- MgCdO2 (Pmmn): hybrid DFT (HSE06) calculated least direct gap 3.17 eV, calculated band gap with spin-orbit coupling 2.55 eV
- TmFe2B2 (thulium iron boride) (I4/mmm): DFT (r2SCAN) interband ε2 (3 eV) 14, interband ε2 (5 eV) 7.4
- C4H8Cl3NO (Cc): r2SCAN+rVV10 shifted to the HSE06 gap refractive index at 589 nm (at 54° from a) 1.56, refractive index at 589 nm (along b) 1.65, refractive index at 589 nm (at 36° from c) 1.70
- Na2BaCoV2O8 (P-3): r2SCAN+U other spins edge below the valence band top 0.54 eV, other spins edge above the conduction band bottom 0.45 eV